DFT-HSE06 run on trigonal VHgSbI6 [P312, trigonal] finished: theoretical E_gap = 0.00 eV
DFT-r2SCAN run on PdPt2Au8 [C2/m] finished: DOS at EF = 0.29 per eV per atom
r2SCAN+rVV10 run on tetragonal Ag2RbSbSe4 [I-42m, tetragonal] finished: EFG Vzz (Sb) = 0.88 ×10²¹ V/m², EFG asymmetry parameter η at the Sb site = 0.00, unsigned quadrupole coupling constant (QCC) of Sb = 11.6 MHz, highest nuclear quadrupole resonance frequency of antimony = 3.48 MHz, EFG Vzz (Se) = 41.5 ×10²¹ V/m², EFG asymmetry parameter η at the Se site = 0.62
DFT-r2SCAN run on rhombohedral GaZnPdSr [R3m, rhombohedral] finished: 4p-projected electron count per Ga site in the occupied bands = 3.0, occupied Ga 4p band center relative to the Fermi level = -2.11 eV